First-principles data

rev-vdW-DF2//r2SCAN+rVV10 run on clean distorted cubic-phase TaN(100), reaction Ru(EtCp)(dmpd) → Ru(EtCp)* + dmpd* (Ru(EtCp)(dmpd) = (2,4-dimethylpentadienyl)(ethylcyclopentadienyl)ruthenium), 1.54 nm² cell (remark: r2SCAN+rVV10 missed its lab check on barriers; a higher saddle may lie on the way; a structure isn't fully relaxed; an unconfirmed saddle; crowded by its periodic images; its electronic state is in doubt; the adsorbed molecule has a nearly broken bond; the ideal slab's distortion is peculiar to this cell) finished: activation barrier (from the adsorbed state) = 1.71 eV
r2SCAN+rVV10 run on bare Cu(111), reaction Ru(tmm)(CO)3 → Ru(tmm)(CO)2* + CO* (Ru(tmm)(CO)3 = tricarbonyl(trimethylenemethane)ruthenium) at a full inhibitor layer of 1,2,4-triazole (bound by triazole → C2H2N3* + ½ H2; 5.4 per nm²), 1.48 nm² cell (remark: not checked against measurements; the inhibitors move aside, over an unknown barrier) finished: reaction energy (from the separated reactants to the adsorbed products) = -0.36 eV
r2SCAN+rVV10 run on amorphous SiO2 surface bearing 4.1 OH groups per nm², reaction O-H* + HfCp(NMe2)3 → O-Hf(C5H5)(NMe2)2* + HNMe2 (HfCp(NMe2)3 = (cyclopentadienyl)tris(dimethylamido)hafnium) at a full inhibitor layer of (dimethylamino)dimethyl(octyl)silane (bound by SiMe2(nOct)(NMe2) + H* → SiC10H23* + C2H7N; 2.8 per nm²), 1.45 nm² cell (remark: not checked against measurements; from a constrained structure, not a true saddle; one patch of a glass that a learned potential made; the slab has a lower form) finished: transition-state energy (relative to the separated reactants) = 3.66 eV, activation barrier (from the adsorbed state) = 4.73 eV, shift of the transition-state energy by the inhibitor (inhibited less uninhibited surface, each at its best site) = 5.26 eV
transition-state theory on r2SCAN+rVV10 run on bare Pt(111), reaction Ru(tmm)(CO)3 → C7H5O3Ru* + H* (by C-H scission; Ru(tmm)(CO)3 = tricarbonyl(trimethylenemethane)ruthenium) at a full inhibitor layer of acetic acid (bound by AcOH → C2H3O2* + ½ H2; 7.2 per nm²), 1.67 nm² cell, gas at 10 Pa (remark: not checked against measurements; a structure isn't fully relaxed; an inhibitor lifts off the surface, over an unknown barrier; from a constrained structure, not a true saddle; includes a rearrangement of the surface; other bonds change too; the inhibitors move aside, over an unknown barrier; with estimated vibrations) finished: log10 of the rate constant of the reaction from the adsorbed state in s⁻¹ (250 °C) = -24.1